| Crystal | Symmetry | System | Method | Result | experimental value |
|---|---|---|---|---|---|
| Li8HfO6 | R-3 | at 12 GPa | GGA-PBEsol | unit-cell parameter a 5.264 Å; unit cell dimension c 14.90 Å; volumetric mass density 4.597 g cm⁻³; ⟨dNN⟩ 1.859 Å; minimum first-shell distance around Li 1.803 Å; largest Li–ligand distance in the first coordination shell 2.517 Å | - |
| rhombohedral Bi1 La2 O6 Ru1 | R3, No. 146 | pressurized to 5 GPa | SCAN | mean density of states in a window of roughly ±0.2 eV centred on EF 0.334 states/eV per atom; spin polarization P close to the Fermi level -99.99 %; largest local spin magnetic moment μ_spin 0.793 μB | - |
| tetragonal Cu3 Nb1 Ti1 | I4mm, No. 107 | (001) in-plane biaxial strain of +1.5%, no out-of-plane cell relaxation | GGA-PBEsol | ⟨dNN⟩ 2.581 Å; minimum first-shell distance around Cu 2.526 Å; largest Cu–ligand distance in the first coordination shell 3.220 Å | - |
| CsCl-type AlPd | - | - | SCAN | ν_VRH 0.336; longitudinal sound velocity vl (polycrystalline) 5.779 km/s; S-wave velocity of the polycrystalline material 2.875 km/s; θD from elastic constants 399.1 K | - |
| monoclinic Al1 As6 In5 | Cm, No. 8 | uniaxial [010] strain of -3% | MACE-MPA-0 (machine-learned potential) | average volume per atom 28.2 Å3/atom | - |
| Cu3Au-type Nb₃Si | - | - | GGA-PBE | formation energy from the elements -0.25 eV atom⁻¹ | - |
| Be2BiCl | P3m1 | - | DFT-LDA | formation energy from the elements 0.23 eV atom⁻¹ | - |
| monoclinic Bi4 I1 O4 P1 | C2/m, No. 12 | biaxial ε∥ = -0.75%, (001) plane | SevenNet-l3i5 (machine-learned potential) | average volume per atom 20.3 Å3/atom | - |
| tetragonal O2 Pb1 S1 Ti1 | P4mm, No. 99 | - | AM05 | average volume per atom 16.7 Å3/atom | - |
| Al1 N1 | - | shear strain of +1.2% between the [0001] and [11-20] directions | GGA-PBE | calculated band gap 4.25 eV | unstrained Al1 N1 (wurtzite, P63mc): band gap = 6.2 eV (300 K, direct) |
| CuCoNi | I4mm | - | GGA-PBEsol | mean density of states in a window of roughly ±0.2 eV centred on EF 0.888 states/eV per atom; average electron speed at the Fermi level 3.193 10⁵ m/s; spin polarization P close to the Fermi level -64.25 %; largest local spin magnetic moment μ_spin 1.628 μB | - |
| tetragonal Cd1 O9 Sn3 Sr2 | P4/mmm, No. 123 | pressurized to 4.5 GPa | PET-OMAD-S (machine-learned potential) | average volume per atom 12.9 Å3/atom | - |